[PBEsol on HSE06 geometries] monoclinic hafnium dioxide (space group No. 14), Nb replacing Hf paired with F replacing O, charge +1, spin 1/2, on the O site with 3 Hf at a mean 2.08 Å, about C1 symmetry, nucleus: Hf with 7 O at 2.03 to 2.28 Å, 3.35 Å from the atom with the most spin (remark: hardly checked against measurements for such a metal; the isotropic part lacks core polarization): ¹⁷⁷Hf Fermi contact hyperfine interaction = 13.1 MHz, dipolar ¹⁷⁷Hf hyperfine coupling constant T (A∥ = a_iso + 2T) = 0.56 MHz
[PBEsol on HSE06 geometries] HfZrO4 (space group Pc), C on O's site next to La on Hf's site, polar orthorhombic phase, Hf and Zr in alternate (001) planes, charge 0, spin 1/2, on the O site with 2 Hf and 2 Zr at a mean 2.19 Å, about C1 symmetry, nucleus: Hf with 6 O at 2.00 to 2.30 Å and 1 C at 2.17 Å, 2.17 Å from the atom with the most spin (remark: this charge is never the stable one; the isotropic part lacks core polarization): ¹⁷⁷Hf Fermi contact hyperfine interaction = 2.79 MHz, dipolar ¹⁷⁷Hf hyperfine coupling constant T (A∥ = a_iso + 2T) = 1.93 MHz
[DD-PBE0 on HSE06 geometries] zircon-type hafnium(IV) silicate, O vacancy paired with Y replacing Hf, charge 0, spin 1/2, about Cs symmetry, nucleus: Hf with 7 O at 2.06 to 2.24 Å, 3.14 Å from the atom with the most spin (remark: this charge is never the stable one; the isotropic part lacks core polarization): ¹⁷⁷Hf Fermi contact hyperfine interaction = -5.27 MHz, dipolar ¹⁷⁷Hf hyperfine coupling constant T (A∥ = a_iso + 2T) = 1.94 MHz